HISS gives C interstitial near the nitrided SiO$_2$/4H-SiC interface on the polar faces (5.6 Å into the amorphous SiO2 from interface 1, the Si face, (0001), of 4H-SiC against nitrided SiO2, bonded to 1 O + 1 Si at charge +2, bonded to 1 O + 2 Si at charge -1) (remark: one site in one model; one charge is only metastable; includes a wider rearrangement of the stack; not converged with the cell's size; the same calculation in HSE06 missed its lab check) a transition level above valence band of 4H-SiC (+2/+1) of -0.12 eV.